Computed values

- B₂FeNi (Pmn2₁), manganese-for-iron substitution (Mn_{Fe}), 12.5% Mn: GGA-PBEsol average DOS within approximately ±0.4 eV of the Fermi level 0.543 states/eV per atom, near-EF spin polarization -24.27 %, total magnetic moment per cell 3.664 μB, largest local spin magnetic moment μ_spin 1.080 μB
- MoN₂Ti (P6̄m2): r²SCAN average DOS within approximately ±0.4 eV of the Fermi level 0.295 states/eV per atom
- TaSiC2 (P3m1), As substituting for C (site 1 of 6), 1 in 24: r²SCAN average DOS within approximately ±0.4 eV of the Fermi level 0.143 states/eV per atom
- Pt3PdSi4 (Pm): GGA-PBE average DOS within approximately ±0.4 eV of the Fermi level 0.256 states/eV per atom
- C₃Ge₄Si₇ (Imm2), gallium-for-silicon substitution (Ga_{Si}) (site 6 of 7), 14.3% Ga: r²SCAN average DOS within approximately ±0.4 eV of the Fermi level 0.118 states/eV per atom
- HfN₆Nb₂Ti₂Zr (C2): r²SCAN average DOS within approximately ±0.4 eV of the Fermi level 0.375 states/eV per atom, formation energy referenced to the Imm2 phases of ZrTiNbN₃ and HfTiNbN₃ 0.085 meV/atom
- skutterudite iron triantimonide, bismuth-for-antimony substitution (Bi_{Sb}), 1 in 24: GGA-PBE average DOS within approximately ±0.4 eV of the Fermi level 0.732 states/eV per atom, near-EF spin polarization -67.07 %, total magnetic moment per cell 7.698 μB, largest local spin magnetic moment μ_spin 1.008 μB
- LaNi₂P₂ (I4/mmm), sulfur-for-phosphorus substitution (S_{P}), 10% S: LDA average DOS within approximately ±0.4 eV of the Fermi level 0.637 states/eV per atom
- CoSiV (Pnma): WC average DOS within approximately ±0.4 eV of the Fermi level 0.742 states/eV per atom
- MoNbS₄ (P6̄m2), tantalum-for-niobium substitution (Ta_{Nb}), 1 in 4: r²SCAN average DOS within approximately ±0.4 eV of the Fermi level 0.340 states/eV per atom
- ordered PtSe₁.₅Te₀.₅ (P3m1), iodine-for-selenium substitution (I_{Se}) (site 2 of 3), 8.33% I: r²SCAN+D3(BJ) average DOS within approximately ±0.4 eV of the Fermi level 0.362 states/eV per atom
- HfN₆Zr₅ (C2/m), fluorine-for-nitrogen substitution (F_{N}) (next to 2 Hf and 4 Zr), 16.7% F: r²SCAN+SOC average DOS within approximately ±0.4 eV of the Fermi level 0.357 states/eV per atom
- delta′-niobium nitride (P6₃/mmc), phosphorus-for-nitrogen substitution (P_{N}), 25% P: r²SCAN average DOS within approximately ±0.4 eV of the Fermi level 0.328 states/eV per atom
- ordered Sn₀.₁₂₅Si₀.₈₇₅ (P3m1), neutral silicon monovacancy (V_{Si}) (site 6 of 7), 32-atom cell: GGA-PBEsol average DOS within approximately ±0.4 eV of the Fermi level 0.174 states/eV per atom
- CsCl-type HgLi (Pm3̄m), neutral lithium monovacancy (V_{Li}), 32-atom cell: r²SCAN average DOS within approximately ±0.4 eV of the Fermi level 0.305 states/eV per atom
- Lu₈Te (P6̄2m): GGA-PBE average DOS within approximately ±0.4 eV of the Fermi level 1.044 states/eV per atom
- Al₁₂CoRu (Amm2): GGA-PBE average DOS within approximately ±0.4 eV of the Fermi level 0.356 states/eV per atom
- HfTe2 (P-3m1), neutral Hf vacancy, 27-atom cell: LDA average DOS within approximately ±0.4 eV of the Fermi level 0.391 states/eV per atom
- hcp aluminum (P6₃/mmc), substitutional indium dopant (In_{Al}), 2.08% In: GGA-PBEsol (remark: doubtful) average DOS within approximately ±0.4 eV of the Fermi level 0.396 states/eV per atom
- Hf₂N₆NbTi₃ (C2/m), carbon-for-nitrogen substitution (C_{N}) (next to 3 Hf and 3 Ti), 16.7% C: LAK average DOS within approximately ±0.4 eV of the Fermi level 0.356 states/eV per atom
- As₄NiPt (P2₁/c): GGA-PBEsol average DOS within approximately ±0.4 eV of the Fermi level 0.201 states/eV per atom
- N₄Ti₃W (P3̄m1), neutral titanium monovacancy (V_{Ti}) (site 2 of 2), 32-atom cell: GGA-PBEsol average DOS within approximately ±0.4 eV of the Fermi level 0.409 states/eV per atom
- MoS₄Sn (Pmmn): r²SCAN+rVV10 average DOS within approximately ±0.4 eV of the Fermi level 0.332 states/eV per atom
- ordered Hf₀.₁₂₅Zr₀.₈₇₅N (I4/mmm), tin-for-zirconium substitution (Sn_{Zr}) (site 3 of 3), 14.3% Sn: WC average DOS within approximately ±0.4 eV of the Fermi level 0.316 states/eV per atom